Crystal & System & Theory & Remark & Base-10 logarithm of the TiN(100)-to-HfO$_{2}$ uptake rate ratio at 250 °C \\
\hline
bare (100) face of TiN vs. amorphous HfO$_{2}$ with 6.7 OH per nm² & initial uptake of MoO2Cl2 after the inhibitor (dimethylamino)trimethylsilane (100 Pa; a layer with a one-molecule gap in each cell wherever it stays), under 10 Pa of precursor & transition-state theory on rev-vdW-DF2//r²SCAN+rVV10 (no better than guessing on published processes) & this method missed its lab check on sticking probabilities; first steps on ideal surfaces, not a film's selectivity; one patch of a glass that a learned potential made; this approach missed its lab check on selectivity & 0.6 \\